Calculations on orthorhombic C1 Zn1 Zr3 (Cmcm) with DFT (r2SCAN) yield a density ρ of 6.56 g/cm^3, a formation energy ΔE_cp relative to the most competing phases of -21 meV atom⁻¹, a cohesive energy (E_coh) of 5.82 eV atom⁻¹ and an electronic density of states at the Fermi level N(E_F) of 0.62 per eV per atom. With r²SCAN+rVV10, we obtain for Nb6I13F (Aea2) a density ρ of 5.35 g/cm^3, a formation energy ΔE_cp relative to the most competing phases of 29 meV atom⁻¹ and a cohesive energy (E_coh) of 3.79 eV atom⁻¹. Calculations on orthorhombic N5 Nb4 (Immm) with DFT (r2SCAN) yield a density ρ of 7.67 g/cm^3, a cohesive energy (E_coh) of 6.67 eV atom⁻¹ and an electronic density of states at the Fermi level N(E_F) of 0.247 per eV per atom. Calculations on orthorhombic N2 Si1 Ti4 (Cmcm) with DFT (r2SCAN) yield a density ρ of 4.86 g/cm^3, a formation energy ΔE_cp relative to the most competing phases of 49 meV atom⁻¹, a cohesive energy (E_coh) of 6.14 eV atom⁻¹ and an electronic density of states at the Fermi level N(E_F) of 0.51 per eV per atom. With r²SCAN+rVV10, we obtain for tetragonal Ag2 Mg1 Sn1 Te4 (I4̄2m) a density ρ of 5.46 g/cm^3, a formation energy ΔE_cp relative to the most competing phases of 42 meV atom⁻¹ and a cohesive energy (E_coh) of 3.04 eV atom⁻¹. With HSE06+D3, we obtain for triclinic F1 H1 O9 Zn9 (P1) a density ρ of 5.46 g/cm^3. Calculations on orthorhombic La2 O5 Zr1 (Pnma) with DFT (r2SCAN) yield a density ρ of 5.65 g/cm^3 and a cohesive energy (E_coh) of 7.21 eV atom⁻¹. With DFT (r2SCAN), we obtain for tetragonal Co1 Ge1 W2 (P4/nmm) a density ρ of 14.19 g/cm^3, a cohesive energy (E_coh) of 5.98 eV atom⁻¹ and an electronic density of states at the Fermi level N(E_F) of 0.07 per eV per atom. Calculations on trigonal Al1 C2 N1 Si2 (P3m1) with DFT (r2SCAN) yield a density ρ of 3.24 g/cm^3, a formation energy ΔE_cp relative to the most competing phases of 31 meV atom⁻¹ and a cohesive energy (E_coh) of 6.20 eV atom⁻¹. With r²SCAN+rVV10, we obtain for monoclinic Be3 Cd2 S1 Se4 (P2₁) a density ρ of 4.92 g/cm^3, a formation energy ΔE_cp relative to the most competing phases of 58 meV atom⁻¹ and a cohesive energy (E_coh) of 3.67 eV atom⁻¹. Calculations on NaCaHO (P21/m) with r²SCAN+rVV10 yield a density ρ of 2.44 g/cm^3, a formation energy ΔE_cp relative to the most competing phases of 16 meV atom⁻¹ and a cohesive energy (E_coh) of 3.91 eV atom⁻¹. Calculations on rhombohedral As1 Pd1 Te2 Zr2 (R3m) with DFT (r2SCAN) yield a density ρ of 7.07 g/cm^3, a cohesive energy (E_coh) of 4.69 eV atom⁻¹ and an electronic density of states at the Fermi level N(E_F) of 0.435 per eV per atom. With r²SCAN+rVV10, we obtain for tetragonal Ba3 O5 Y2 (I4/mmm) a density ρ of 4.88 g/cm^3, a formation energy ΔE_cp relative to the most competing phases of 48 meV atom⁻¹, a cohesive energy (E_coh) of 6.04 eV atom⁻¹ and an electronic density of states at the Fermi level N(E_F) of 0.21 per eV per atom. Calculations on GdCu3Mn4O12 (Im-3) with DFT (r2SCAN) yield a density ρ of 6.63 g/cm^3, a formation energy ΔE_cp relative to the most competing phases of 0 meV atom⁻¹, a cohesive energy (E_coh) of 5.05 eV atom⁻¹ and an electronic density of states at the Fermi level N(E_F) of 0.20 per eV per atom. In the lab, YVO4 (I41/amd) shows a density of 4.25 g/cm³ (zircon type, synthetic). Calculations on wakefieldite (yttrium orthovanadate) with DFT (r2SCAN) yield a density ρ of 4.24 g/cm^3, a formation energy ΔE_cp relative to the most competing phases of -203 meV atom⁻¹ and a cohesive energy (E_coh) of 6.64 eV atom⁻¹. With r²SCAN+D4, we obtain for trigonal Cd1 Te3 (P3̄m1) a density ρ of 6.04 g/cm^3, a formation energy ΔE_cp relative to the most competing phases of 256 meV atom⁻¹ and an electronic density of states at the Fermi level N(E_F) of 0.85 per eV per atom. Calculations on orthorhombic Al1 Cu1 Ga2 H3 N1 Se5 (Pmn2₁) with rev-vdW-DF2 yield a density ρ of 4.33 g/cm^3 and a formation energy ΔE_cp relative to the most competing phases of 15 meV atom⁻¹. Calculations on hexagonal Ga2 N2 Ta3 (P6̄m2) with DFT (r2SCAN) yield a density ρ of 12.49 g/cm^3, a formation energy ΔE_cp relative to the most competing phases of 129 meV atom⁻¹, a cohesive energy (E_coh) of 6.35 eV atom⁻¹ and an electronic density of states at the Fermi level N(E_F) of 0.34 per eV per atom. With DFT (r2SCAN), we obtain for orthorhombic K4 Mg1 N4 W1 (I222) a density ρ of 3.75 g/cm^3, a formation energy ΔE_cp relative to the most competing phases of 45 meV atom⁻¹ and a cohesive energy (E_coh) of 3.76 eV atom⁻¹. With DFT (r2SCAN), we obtain for orthorhombic Al1 Si5 Zr3 (Cmcm) a density ρ of 4.80 g/cm^3, a formation energy ΔE_cp relative to the most competing phases of 10 meV atom⁻¹, a cohesive energy (E_coh) of 5.54 eV atom⁻¹ and an electronic density of states at the Fermi level N(E_F) of 0.21 per eV per atom. Calculations on AgPSe (Pnma) with DFT (r2SCAN) yield a density ρ of 5.29 g/cm^3, a formation energy ΔE_cp relative to the most competing phases of 62 meV atom⁻¹, a cohesive energy (E_coh) of 3.01 eV atom⁻¹ and an electronic density of states at the Fermi level N(E_F) of 0.14 per eV per atom. With DFT (r2SCAN), we obtain for orthorhombic N5 Ta1 Ti3 (Cmmm) a density ρ of 6.94 g/cm^3, a cohesive energy (E_coh) of 6.70 eV atom⁻¹ and an electronic density of states at the Fermi level N(E_F) of 0.28 per eV per atom. With r²SCAN+U, we obtain for triclinic O24 Po1 W7 (P1̄) a density ρ of 7.42 g/cm^3 and a formation energy ΔE_cp relative to the most competing phases of 53 meV atom⁻¹. With DFT (r2SCAN), we obtain for cubic Co1 Fe2 Ir1 (Fm3̄m) a density ρ of 11.88 g/cm^3, a formation energy ΔE_cp relative to the most competing phases of 23 meV atom⁻¹, a cohesive energy (E_coh) of 5.47 eV atom⁻¹ and an electronic density of states at the Fermi level N(E_F) of 0.63 per eV per atom. With DFT (r2SCAN), we obtain for hexagonal Ca2 Pt3 Sm3 (P6₃/mcm) a density ρ of 9.37 g/cm^3, a formation energy ΔE_cp relative to the most competing phases of 46 meV atom⁻¹ and an electronic density of states at the Fermi level N(E_F) of 0.51 per eV per atom. Calculations on monoclinic Bi39 Cd1 In39 O1 (Pm) with r²SCAN+rVV10 yield a density ρ of 8.76 g/cm^3, a formation energy ΔE_cp relative to the most competing phases of 38 meV atom⁻¹, a cohesive energy (E_coh) of 2.62 eV atom⁻¹ and an electronic density of states at the Fermi level N(E_F) of 0.26 per eV per atom. Calculations on Fe3CoSi4 (R3) with DFT (r2SCAN) yield a density ρ of 6.51 g/cm^3, a formation energy ΔE_cp relative to the most competing phases of -2 meV atom⁻¹, a cohesive energy (E_coh) of 5.01 eV atom⁻¹ and an electronic density of states at the Fermi level N(E_F) of 0.40 per eV per atom. Calculations on cubic Ca3 N1 Te1 (Pm3̄m) with DFT (r2SCAN) yield a density ρ of 3.82 g/cm^3, a formation energy ΔE_cp relative to the most competing phases of 115 meV atom⁻¹, a cohesive energy (E_coh) of 3.87 eV atom⁻¹ and an electronic density of states at the Fermi level N(E_F) of 0.31 per eV per atom. Calculations on monoclinic Ge2 Ni3 Si1 (P2₁/c) with DFT (r2SCAN) yield a density ρ of 7.54 g/cm^3, a formation energy ΔE_cp relative to the most competing phases of 30 meV atom⁻¹, a cohesive energy (E_coh) of 4.72 eV atom⁻¹ and an electronic density of states at the Fermi level N(E_F) of 0.28 per eV per atom. With DFT (r2SCAN), we obtain for trigonal In1 O6 Sb1 Ti1 (P312) a density ρ of 6.01 g/cm^3 and a cohesive energy (E_coh) of 5.17 eV atom⁻¹. With DFT (r2SCAN), we obtain for V3Cd4C2 (R-3m) a density ρ of 7.90 g/cm^3, a formation energy ΔE_cp relative to the most competing phases of 32 meV atom⁻¹, a cohesive energy (E_coh) of 4.03 eV atom⁻¹ and an electronic density of states at the Fermi level N(E_F) of 0.50 per eV per atom. With r²SCAN+U+rVV10, we obtain for tetragonal Ca7 Cu1 O32 W8 (P4̄) a density ρ of 6.45 g/cm^3 and a formation energy ΔE_cp relative to the most competing phases of 38 meV atom⁻¹.